{"formula": "chalcopyrite copper aluminum ditelluride", "case": "Ag atom occupying a Cu lattice site (Ag_{Cu}), 1 in 8", "expt.": "undoped CuAlTe2 (I-42d): band gap = 2.06 eV (approximate)", "xc": "hybrid DFT (HSE06)", "calculated largest energy gap near the Fermi level [eV]": 2.136, "calculated HOMO-LUMO gap [eV]": 2.136}
{"formula": "trirutile zinc tantalate", "case": "Pb atom occupying a Ta lattice site (Pb_{Ta}), 1 in 8", "expt.": "undoped ZnTa2O6 (Pbcn): band gap = 4.36 eV", "xc": "hybrid DFT (HSE06)", "calculated largest energy gap near the Fermi level [eV]": 3.753, "calculated HOMO-LUMO gap [eV]": 0.000}
{"formula": "ordered CdSe₀.₇₅Te₀.₂₅", "sg": "Amm2", "case": "neutral Se self-interstitial (Seᵢ), 32-atom cell", "xc": "hybrid DFT (HSE06)", "calculated largest energy gap near the Fermi level [eV]": 1.394, "calculated HOMO-LUMO gap [eV]": 1.394}
{"formula": "hexagonal yttrium oxide", "sg": "P-3m1", "case": "H atom occupying an O lattice site (H_{O}) (6-fold site), 11.1% H", "expt.": "undoped Y2O3 (Ia-3): band gap = 5.6 eV (approximate value)", "xc": "hybrid DFT (HSE06)", "calculated largest energy gap near the Fermi level [eV]": 4.786, "calculated HOMO-LUMO gap [eV]": 0.000}
{"formula": "NbTaK₂O₆", "sg": "Imm2", "expt.": "KTa0.5Nb0.5O3 (alloy): band gap = 3.6 eV", "xc": "DFT (LDA)", "calculated largest energy gap near the Fermi level [eV]": 1.899, "calculated HOMO-LUMO gap [eV]": 1.899}
{"formula": "ZrGeO4", "sg": "C2/c", "xc": "DD-r2SCANH", "calculated largest energy gap near the Fermi level [eV]": 6.485, "calculated HOMO-LUMO gap [eV]": 6.485}
{"formula": "Al₂MgSe₄", "sg": "P-42m", "xc": "hybrid DFT (HSE06)", "calculated largest energy gap near the Fermi level [eV]": 3.054, "calculated HOMO-LUMO gap [eV]": 3.054}
{"formula": "B3 beryllium sulfide", "case": "Ge atom occupying a S lattice site (Ge_{S}), 1 in 27", "expt.": "undoped BeS (F-43m): band gap = 5.5 eV", "xc": "r2SCANh", "calculated largest energy gap near the Fermi level [eV]": 1.369, "calculated HOMO-LUMO gap [eV]": 0.000, "M_tot per cell [Bohr magnetons]": 2, "highest spin moment of any atom [Bohr magnetons]": 0.605}
{"formula": "ordered Si₀.₅Ge₀.₂₅Sn₀.₂₅", "sg": "Fmm2", "case": "In atom occupying a Si lattice site (In_{Si}), 1 in 16", "xc": "MS1", "calculated largest energy gap near the Fermi level [eV]": 0.293, "calculated HOMO-LUMO gap [eV]": 0.000}
{"formula": "chalcostibite copper antimony disulfide", "sg": "Pnma", "case": "Pt atom occupying a Sb lattice site (Pt_{Sb}), 1 in 8", "expt.": "undoped CuSbS2 (Pnma): band gap = 1.5 eV (approximate)", "xc": "hybrid DFT (HSE06)", "calculated largest energy gap near the Fermi level [eV]": 0.390, "calculated HOMO-LUMO gap [eV]": 0.000}
{"formula": "silica", "sg": "P6₃22", "case": "Br atom occupying an O lattice site (Br_{O}) (site 1 of 2), 1 in 24", "expt.": "undoped SiO2 (phase not stated): band gap = 8.8 eV", "xc": "DD-r2SCANH", "remark": "doubtful", "calculated largest energy gap near the Fermi level [eV]": 4.555}
{"formula": "ordered In₀.₂₅Al₀.₇₅Te", "sg": "P6₃mc", "case": "Ga atom occupying an Al lattice site (Ga_{Al}) (site 2 of 3), 1 in 18", "xc": "HSE06+D3(BJ)", "calculated largest energy gap near the Fermi level [eV]": 1.133, "calculated HOMO-LUMO gap [eV]": 1.133}
{"formula": "ordered Ba₀.₅Ca₀.₅O", "sg": "Pnma", "xc": "r2SCAN+D3(BJ)", "calculated largest energy gap near the Fermi level [eV]": 3.303, "calculated HOMO-LUMO gap [eV]": 3.303}
{"formula": "CuNaRb₂F₆", "sg": "Fm-3m", "case": "Ag atom occupying a Cu lattice site (Ag_{Cu}), 1 in 4", "xc": "TASK", "calculated largest energy gap near the Fermi level [eV]": 7.697, "calculated HOMO-LUMO gap [eV]": 1.220}
{"formula": "NbZrNO₃", "sg": "P2₁", "case": "neutral O vacancy (V_{O}) (next to 2 Nb and 1 Zr), 24-atom cell", "xc": "hybrid DFT (HSE06)", "calculated largest energy gap near the Fermi level [eV]": 2.140, "calculated HOMO-LUMO gap [eV]": 0.982}
{"formula": "CsHgAlF6", "sg": "P312", "case": "neutral H interstitial, 27-atom cell", "xc": "hybrid DFT (HSE06)", "remark": "doubtful", "calculated largest energy gap near the Fermi level [eV]": 2.805}